{"formula": "tetragonal MgNi2B2", "sg": "I4/mmm, no. 139", "xc": "r²SCAN", "elastic constant (C11) [GPa]": 274, "elastic constant (C12) [GPa]": 165, "elastic constant (C13) [GPa]": 133, "elastic constant (C33) [GPa]": 338, "elastic constant (C44) [GPa]": 101, "elastic constant (C66) [GPa]": 138}